1. rhombohedral Nb1 O12 Y6 (space group R-3): MACE-MPA-0 (machine-learned potential) (remark: without LO-TO splitting) top zone-centre optical mode 708 cm^-1
2. monoclinic AlNbO4 (space group C2/m): DFT (r2SCAN) (remark: without LO-TO splitting) top zone-centre optical mode 942 cm^-1
3. orthorhombic Ga1 Hf1 Mg1 Zn1 (space group Pmmm), +1.5% equibiaxial strain in (010): DFT (PBEsol) (remark: without LO-TO splitting) top zone-centre optical mode 288 cm^-1
4. tetragonal hafnium germanate (HfGeO4) (space group I41/a), under biaxial strain of +2.4% in the (001) plane, other dimensions fixed: DFT (PBEsol) (remark: without LO-TO splitting) top zone-centre optical mode 717 cm^-1